Computed values

[TASK] SiO2 on biaxially strained Si0.75Ge0.25(001) (in-plane lattice constant of Si), Si dangling bond (backed by two Si and one Ge, a centre of the Pb family) near the interface, 0.9 Å into the Si0.75Ge0.25 from interface 1 (remark: one site in one model; the same calculation in HSE06 failed its lab check on Si and SiC): thermodynamic charge transition level ε(0/-1) referenced to the Si0.75Ge0.25 valence band maximum = 0.33 eV
[HSE06] Si dangling bond (backed by two Ge and one O) with added S near the interface of HfO2/SiO2 on Si0.75Ge0.25(001) strained to Si, 0.4 Å into the Si0.75Ge0.25 from interface 4, the lower (001) face of Si0.75Ge0.25 against SiO2 (remark: one site in one model; a lower structure may be missing; this method missed its lab check): thermodynamic charge transition level ε(0/-1) referenced to the Si0.75Ge0.25 valence band maximum = 0.02 eV
[HISS] vacant Si site near the interface between a pseudomorphic Si0.75Ge0.25 layer and its Si(001) substrate, 4.8 Å into the Si0.75Ge0.25 from interface 1, at a site bonded to 4 Si (remark: one site in one model; one charge is only metastable; the defect moves or rebonds away from this site; includes a wider rearrangement of the stack; the same calculation in HSE06 missed its lab check): thermodynamic charge transition level ε(+2/0) referenced to the Si0.75Ge0.25 valence band maximum = -0.03 eV